We ran harmonic transition-state theory on rev-vdW-DF2 on decomposition of adsorbed HCOOH to adsorbed HCO and adsorbed OH on Ru(0001) with 5.9 preadsorbed O atoms per nm² (supercell area of 1.02 nm²) (remark: this method missed its lab check on clean surfaces' barriers; the barrier may be too high, as the path starts above the reactants' lowest state; any barrier to entering the layer is left out) and found that its log10 of the probability of reaction per impinging gas molecule at 300 °C, provided the layer does not block it is -3.1. When the reaction H2O2* → OOH* + H* on Rh(111) precovered with 1.9 acac per nm² (1.57 nm² cell, acac: acetylacetonate) is calculated with harmonic transition-state theory on rev-vdW-DF2 (remark: this method missed its lab check on clean surfaces' barriers; any barrier to entering the layer is left out; only an estimate, as no saddle converged; may be too fast, as any rise to the separated fragments isn't counted; a reactant or product has no intact minimum; further bonds break past the saddle), the log10 of the probability of reaction per impinging gas molecule at 300 °C, provided the layer does not block it is -0.4. When the HCOOH* → COOH* + H* step on iridium(111) carrying 2.5 preadsorbed N,N'-dimethylacetamidinate (Me-amd) ligands per nm² (1.61 nm² cell, Me-amd: N,N'-dimethylacetamidinate) is calculated with harmonic transition-state theory on optB88-vdW//rev-vdW-DF2 (remark: the same calculation in rev-vdW-DF2 missed its lab check on clean surfaces' barriers; any barrier to entering the layer is left out), the log10 of the probability of reaction per impinging gas molecule at 300 °C, provided the layer does not block it is -1.9. We ran harmonic transition-state theory on r2SCAN+rVV10//rev-vdW-DF2 on the reaction HCHO* → CH2* + O* on Mo(110) precovered with 10.7 O per nm² (1.12 nm² cell) (remark: the same calculation in rev-vdW-DF2 missed its lab check on clean surfaces' barriers; the layer has a lower arrangement that the search missed; any barrier to entering the layer is left out) and found that its log10 of the probability of reaction per impinging gas molecule at 300 °C, provided the layer does not block it is 0.0.